First-principles data

According to DFT-HSE06, bismuth substituting for arsenic (Bi_As) in a sheet of Ni₅AsTe₂ (1 of 4 replaced) has a WF of 4.56 eV.
According to DFT-r2SCAN, Y substituting for Cd in Cu2CdSiS4 [Pmn21] (1 in 4) has a net μ_spin per cell of 0.926 Bohr magnetons and a maximum site-projected spin moment of 0.257 Bohr magnetons.
According to DFT-PBEsol, LaO₃ [Cmcm] has an average DOS within approximately ±0.2 eV of the Fermi level of 0.172 states/eV per atom, a polycrystalline shear modulus in the Voigt-Reuss-Hill approximation of 34.85 GPa, a Hill-averaged Young's modulus of 94.42 GPa, a Poisson's ratio (Voigt–Reuss–Hill average) of 0.355, a longitudinal sound velocity vl (polycrystalline) of 5.111 km s⁻¹ and a S-wave velocity of the polycrystalline material of 2.425 km s⁻¹.
At the DFT-r2SCAN level, Cs₃BAs₂ [C2/c] shows an a-axis length of 10.10 angstrom, a b-axis lattice constant of 9.945 angstrom, a c lattice constant of 10.15 angstrom, a density of 3.883 g cm⁻³, a mean nearest-neighbour distance of 2.690 angstrom and a β (conventional cell) of 110.3 deg. Measurements on Cs3BAs2 (phase not stated) find a density of 3.929 g/cm³ (monoclinic, calculated from X-ray cell).
At the HSEsol level, arsenic substituting for silicon (As_Si) (14-fold site) in Ti₂NbSi₆ [C222] (1 of 24 replaced) shows an average DOS within approximately ±0.4 eV of the Fermi level of 0.227 states/eV per atom.
According to DFT-r2SCAN, Rh₃Si [I4/mcm] has a formation enthalpy of -0.52 eV per atom.
According to DFT-HSE06, a neutral Se vacancy in LaYGeSe [R3m] (28-atom cell, from the pure elements) (remark: doubtful: it includes the strain energy of another functional's geometry) has a ΔEf of 4.81 eV.
According to BEEF-vdW, manganese substituting for scandium (Mn_Sc) in YSc₂Pt₉ [P4/mmm] (1 of 4 replaced) (remark: doubtful: it includes the strain energy of another functional's geometry) has a substitution energy of 2.85 eV.
According to DFT-PBEsol, the (110) surface of TiTa₄Nb₅ [P4/mmm] (9.3 Å thick film) has an average DOS within approximately ±0.2 eV of the Fermi level of 1.452 states/eV per atom.
According to optB88-vdW, VW₇ [P4/mmm] has an average DOS within approximately ±0.4 eV of the Fermi level of 0.440 states/eV per atom.
According to OFR2, platinum substituting for ruthenium (Pt_Ru) in Sc₄RuAg [P4/mmm] (1 of 4 replaced) has an average DOS within approximately ±0.4 eV of the Fermi level of 1.230 states/eV per atom.
According to SevenNet-l3i5 (machine-learned potential), VMo₆ [R3̄m] has an elastic modulus C44 of 51.74 GPa, a Poisson's ratio (Voigt–Reuss–Hill average) of 0.425, a longitudinal sound velocity vl (polycrystalline) of 5.707 km s⁻¹, a S-wave velocity of the polycrystalline material of 2.057 km s⁻¹ and an elastic Debye temperature θD of 278.6 K.
At the DFT-r2SCAN level, the (111) surface of Ti₆In₂N [Fm3̄m] (9.5 Å thick film) shows an E_surf of 1.79 J m-2.
At the MACE-MPA-0+D3(BJ) (machine-learned potential) level, NaAlP₂Se₆ [C2] shows a polycrystalline shear modulus in the Voigt-Reuss-Hill approximation of 15.80 GPa, a Hill-averaged Young's modulus of 40.38 GPa and a Poisson's ratio (Voigt–Reuss–Hill average) of 0.278.
At the TASK level, the neutral calcium vacancy (V_Ca) (site 2 of 2) in Ca₃InN₃ [Cmcm] (periodic cell with 28 atoms) shows a net μ_spin per cell of 2 Bohr magnetons and a maximum site-projected spin moment of 0.330 Bohr magnetons.
At the DFT-PBEsol level, the neutral aluminum vacancy (V_Al) in Zr₅AlSn₂ [C2/c] (periodic cell with 32 atoms) shows an average DOS within approximately ±0.4 eV of the Fermi level of 1.077 states/eV per atom.
At the DFT-r2SCAN level, the (010) surface of RbO₂ [C2/c] (6.8 Å thick film) shows a WF of 3.61 eV.
At the MACE-MPA-0 (machine-learned potential) level, indium substituting for palladium (In_Pd) in Pd₂NiTe₄ [C2/m] (1 of 8 replaced) shows a substitution energy of 0.78 eV.
According to DFT-r2SCAN, Sn substituting for Si in Mg2YSi2 [P2/m] (1 in 12) has an average DOS within approximately ±0.4 eV of the Fermi level of 0.315 states/eV per atom.
At the PET-OMat-S (machine-learned potential) level, Y₂PtIn [P4/mmm] shows an elastic modulus C44 of 41.21 GPa, a Poisson's ratio (Voigt–Reuss–Hill average) of 0.265, a longitudinal sound velocity vl (polycrystalline) of 4.044 km s⁻¹, a S-wave velocity of the polycrystalline material of 2.286 km s⁻¹ and an elastic Debye temperature θD of 262.0 K.
At the DFT-PBEsol level, gallium substituting for bismuth (Ga_Bi) in rhombohedral BiAlO₃ [R3c] (1 of 8 replaced) shows a substitution energy of 0.19 eV.
According to PBEsol+DMFT, a neutral sulfur-on-nickel antisite defect (S_Ni) in NiAgS₄ [P2/c] (periodic cell with 24 atoms) has a maximum long-time d-shell magnetic moment in the paramagnetic phase of 0.324 Bohr magnetons and an instantaneous d-shell moment (maximum over sites) of 1.053 Bohr magnetons.
At the DFT-PBEsol level, a neutral platinum-on-germanium antisite defect (Pt_Ge) (site 1 of 3) in Ca₂Pt₃AgGe₄ [P4̄m2] (periodic cell with 30 atoms) shows an average DOS within approximately ±0.4 eV of the Fermi level of 0.472 states/eV per atom.
According to PBEsol+D3, the neutral phosphorus vacancy (V_P) in BaSrPBr [R3m] (28-site supercell, all Δμ = 0 relative to the elemental phases) (remark: doubtful: it includes the strain energy of another functional's geometry) has a ΔEf of 4.21 eV.
At the DFT-r2SCAN level, a neutral native gallium interstitial (Gaᵢ) in Sc₅Ga₂Si [Fmmm] (32-site supercell, all Δμ = 0 relative to the elemental phases) shows a ΔEf of 0.86 eV.
According to DFT-PBEsol, the (010) surface of Ba2RuO2Se2 [C2/m] (4.0 Å film) has a maximum site-projected spin moment of 1.006 Bohr magnetons.
According to DFT-PBEsol, a slab cut parallel to the (101̄0) plane of Fe₃Al (film thickness ca. 9 Å, Miller–Bravais indices {10-10} in the underlying hexagonal lattice) has a calculated bandgap of 0.00 eV.
At the DFT-r2SCAN level, Au2AgZn [P4/mmm] shows an a-axis length of 3.017 angstrom, a c lattice constant of 7.253 angstrom, a density of 14.27 g cm⁻³, a mean nearest-neighbour distance of 2.748 angstrom and a minimum distance between any two atoms of 2.694 angstrom.
According to DFT-HSE06, HfMoSn₂Se₈ [C2/m] (remark: not the ground state; doubtful: it includes the strain energy of another functional's geometry) has a formation enthalpy of -0.63 eV per atom.
According to DFT-PBEsol, the (100) surface of Li₂CdSiS₄ [I4̄] (5.6 Å thick film) has a calculated bandgap of 2.57 eV. In the lab, bulk Li2CdSiS4 (orthorhombic, Pmn21) shows a band gap of 3.76 eV.
At the DFT-r2SCAN level, the neutral platinum vacancy (V_Pt) in Sc₄PtAu₃ [Pmmm] (32-site supercell, all Δμ = 0 relative to the elemental phases) shows a ΔEf of 2.61 eV.
At the HSE12 level, tungsten substituting for yttrium (W_Y) in AlB2-type YB₂ (1 of 18 replaced) shows an average DOS within approximately ±0.4 eV of the Fermi level of 0.201 states/eV per atom.